First-principles data

When the ligand transfer F* + Si(CH3)4 → CH3* + SiF(CH3)3, which hands CH3 to a top Al atom (originally bonded to 6 F) on sixfold-coordinated site on the α-AlF3 (01-12) surface (lateral cell area of 1.92 nm²) is calculated with HSE06-D3(BJ)//r²SCAN+rVV10 (remark: not checked against measurements; the product has a lower form), the reaction energy (from the separated reactants to the separated products) is 1.79 eV and the desorption energy of the gaseous product is 1.47 eV.

When the splitting of SiH3CH3* into CH3* and SiH3* on the NbSi2(10-12) surface with silicon as the outermost layer is calculated with RPBE//rev-vdW-DF2 (remark: not checked against measurements), the reaction energy (each species adsorbed separately) is -0.29 eV.

When the reaction Si-CH3 + H2O → Si-OH + CH4 of one molecule with one Si-CH3 bond in hydrogenated a-SiCN containing 39 atom % H (Si36N22C28H54 supercell) (minimum over the sampled bonds of this type) is calculated with r²SCAN+rVV10 (remark: this method missed its lab check on reaction energies; the glass is a bond-switching model), the reaction energy (from the free gas and the empty glass, with the by-product removed to the gas, negative if favourable) is -1.75 eV.

When the etch step F2(g) → F (on a further Si) + F (on its neighbour Ge and the site's own Ge), with the surface's Ge-Ge (the named bond) parted (the first reaction of F2 near the Ge-Ge back bond of (*Ge)2(*SiH)GeH) on Si0.5Ge0.5(100)-(2×1), with one H on each dimer atom (1.22 nm² cell) is calculated with HSE06-D3(BJ)//r²SCAN+rVV10 (remark: not checked against measurements; one random arrangement of the alloy), the reaction energy (from the separated reactants to the product) is -4.91 eV.

When the reaction O-H* + O-Mg(C5H5)* → (O)2Mg* + CpH (later ligand exchange; following O-H* + MgCp2 → O-Mg(C5H5)* + CpH; the grafted Mg is bonded to one O and two OH of the surface) on hydroxylated MgO(111), with 13.1 bridging OH per nm² (0.91 nm² cell) is calculated with rev-vdW-DF2//r²SCAN+rVV10 (remark: not checked against measurements), the reaction energy (to the separated products) is 2.37 eV.

When the etch step (*Ge)SiCl3 + Cl(g) → *Ge• + SiCl4(g) (Cl• breaking the last Si-Ge back bond, from the Si side; once the site has reacted with 2 Cl2; Ge in place of three of the site's Si neighbours) on Si(100)-(2×1):Cl with one Cl on each dimer atom (lateral cell area of 1.18 nm²) is calculated with HSE06-D3(BJ)//r²SCAN+rVV10 with a ωB97M-V cluster correction (remark: not checked against measurements; includes the strain of a crowded layer; other bonds change too; without the halogen atom's spin-orbit coupling), the reaction energy (from the separated reactants to the separated products) is -4.23 eV and the reaction energy (from the separated reactants to the adsorbed products, before desorption) is -4.62 eV.

We ran optB88-vdW//rev-vdW-DF2 on the reaction chd* → cyclo[CH2CHCHCHCHCH]* + H* on Si-terminated tetragonal WSi2(112) (chd: 1,3-cyclohexadiene) (remark: not checked against measurements) and found that its reaction energy (each species adsorbed separately) is 0.01 eV.

We ran RPBE//rev-vdW-DF2 on the reaction SiHI2* → SiI2* + H* on Si-terminated ZrSi2(021) (axes c < a < b) (remark: not checked against measurements) and found that its reaction energy (each species adsorbed separately) is -0.36 eV.

When the surface reaction SiCl3N(C(CH3)(NCH3))(CH3)(ads) → SiCl2N(C(CH3)(NCH3))(CH3)(ads) + Cl(ads) on IrSi(011) with Si termination (lattice parameters b < a < c) is calculated with r²SCAN+rVV10//rev-vdW-DF2 (remark: not checked against measurements; a lower, chelated state may have been missed), the reaction energy (each species adsorbed separately) is -2.21 eV.

When the reaction Sc(CH3C(O)CHC(CH2)O)(acac)* → Sc(acac)* + CH3C(O)CHC(CH2)O* on Al/Sc-terminated Al3Sc(111) (acac: acetylacetonate) is calculated with optB88-vdW//rev-vdW-DF2 (remark: this method puts whole depositions too far uphill), the reaction energy (each species adsorbed separately) is 0.74 eV.

When the reaction AlEt3 → AlEt2* + Et* (AlEt3 = triethylaluminium) on bare copper(111) (lateral cell area: 0.88 nm²) is calculated with rev-vdW-DF2//r²SCAN+rVV10 (remark: not checked against measurements), the reaction energy (from the separated reactants to the adsorbed products) is -0.97 eV.

When the H-transfer step from adsorbed CHCHCCHO to the Ru(10-15) surface, CHCHCCHO* → CHCHCCO* + H* is calculated with optB88-vdW//rev-vdW-DF2 (remark: not checked against measurements), the reaction energy (each species adsorbed separately) is 0.02 eV.

When the reaction [C2H3O2]* + RuCp2 → C5H5* + [C2H3O2]Ru(C5H5) (RuCp2 = bis(cyclopentadienyl)ruthenium) at a full inhibitor layer of acetic acid (bound by AcOH + OH* → C2H3O2* + H2O; 3.4 per nm²) on OH-terminated amorphous SiO2 (4.1 OH nm⁻²) (lateral cell area: 1.45 nm²) is calculated with HSE06-D3(BJ)//r²SCAN+rVV10 (remark: not checked against measurements; one patch of a glass that a learned potential made; the separated products may be too high; the slab has a lower form), the reaction energy (from the separated reactants to the separated products) is 2.71 eV.

We ran ωB97M-V//r²SCAN+rVV10 on the reaction N-H* + N-Hf(NEtMe)3* → (N)2Hf(NEtMe)2* + HNEtMe (later ligand exchange; following N-H* + Hf(NEtMe)4 → N-Hf(NEtMe)3* + HNEtMe; the grafted Hf is bonded to one NH and one NH2 of the surface) on β-Si3N4(0001) bearing 6.0 NH2 groups and 6.0 NH groups per nm² (1.50 nm² slab cell) (remark: not checked against measurements) and found that its reaction energy (to the separated products) is 0.49 eV, its reaction energy (to the separated products, at the best site found) is 0.37 eV, its reaction energy (to the adsorbed products, before desorption) is -0.09 eV and its desorption energy of the gaseous product is 0.58 eV.

When the reaction O-H* + SnCl4 → O-SnCl3* + HCl on amorphous Si2N2O with 1.7 NH2, 3.4 OH and 3.4 NH per nm² (1.18 nm² cell) is calculated with HSE06-D3(BJ)//r²SCAN+rVV10 (remark: not checked against measurements; its edge-sharing tetrahedra may be unusually reactive; one patch of a glass that a learned potential made; the slab has a lower form), the reaction energy (from the separated reactants to the adsorbed products) is -0.50 eV, the reaction energy (from the separated reactants to the separated products) is -0.22 eV and the desorption energy of the gaseous product is 0.28 eV.

When the reaction O-H* + CoCp2 → O-Co(C5H5)* + CpH (CoCp2 = bis(cyclopentadienyl)cobalt) on TiN(111) terminated by a full O overlayer where the next N plane would sit, with one H per three O (lateral cell area: 0.93 nm²) is calculated with r²SCAN+rVV10 (remark: not checked against measurements), the reaction energy (from the separated reactants to the separated products) is 0.16 eV and the reaction energy (from the separated reactants to the separated products, with the surface annealed) is 0.02 eV.

We ran optB88-vdW//r²SCAN+rVV10 on the reaction Hf(NMe2)4 → C8H23HfN4* + H* (by C-H scission; Hf(NMe2)4 = tetrakis(dimethylamido)hafnium) at a full inhibitor layer of acetic acid (bound by AcOH → C2H3O2* + ½ H2; 7.4 per nm²), less one molecule per cell, on bare tungsten(110) (lateral cell area: 1.48 nm²) (remark: not checked against measurements; a product has no bond to the surface, and might desorb) and found that its reaction energy (from the separated reactants to the adsorbed products) is 0.98 eV.

We ran RPBE//rev-vdW-DF2 on the surface step CH2C(CH)C(CH2)CH2(ads) → CH2C(CH2)C(CH)CH(ads) + H(ads) on CsCl-structured RuSi(110) with mixed Ru/Si termination (remark: not checked against measurements; the surface itself rearranges) and found that its reaction energy (each species adsorbed separately) is 0.01 eV.

When the reaction MoO2Cl2 → MoO2Cl* + Cl* at a full inhibitor layer of (dimethylamino)trimethylsilane (bound by SiMe3(NMe2) → SiC5H14N* + ½ H2; 2.0 per nm²), less one molecule per cell, on bare Co(0001) (1.47 nm² cell) is calculated with rev-vdW-DF2//r²SCAN+rVV10 (remark: not checked against measurements), the reaction energy (from the separated reactants to the adsorbed products) is -2.99 eV.

When loss of one H atom from adsorbed CH2NH to the surface, forming CH2N* and H*, on Si-terminated NiSi2(111) is calculated with optB88-vdW//rev-vdW-DF2 (remark: not checked against measurements), the reaction energy (each species adsorbed separately) is 0.25 eV.

When the reaction Rh(C2H4)2(Cp)* + H* → Rh(C2H4)2* + CpH* on Si-terminated MnP-type RhSi(011) (axes b < a < c) is calculated with RPBE//rev-vdW-DF2 (remark: this method puts whole depositions too far uphill), the reaction energy (each species adsorbed separately) is -1.59 eV.

When the reaction Si-O + H2O → Si-OH + H-O of one molecule with one Si-O bond in amorphous Si44O66 (SiOₓ, x = 1.5) (one reaction site chosen for its low-lying saddle point, scissile bond 1.64 Å, target Si with a first shell of 3 O and 1 Si, leaving O shared by 2 Si at an angle of 141°) is calculated with r²SCAN+rVV10 (remark: this method missed its lab check on reaction energies; the glass is a bond-switching model), the reaction energy (from the free gas and the empty glass, negative if favourable) is -0.16 eV.

We ran RPBE//rev-vdW-DF2 on loss of one Br atom from adsorbed MoBr2 to the surface, forming MoBr* and Br*, on Si-terminated Mo3Si(110) (remark: this method puts whole depositions too far uphill) and found that its reaction energy (each species adsorbed separately) is 0.06 eV.

We ran optB88-vdW//r²SCAN+rVV10 on the reaction SiMe3(NMe2) → SiMe3* + NMe2* (SiMe3(NMe2) = (dimethylamino)trimethylsilane) on bare tetragonal W2N(001), of the β-Mo2N type (lateral cell area: 1.46 nm²) (remark: not checked against measurements; its electronic state is in doubt; the slab has a lower form) and found that its reaction energy (from the separated reactants to the adsorbed products) is -1.42 eV.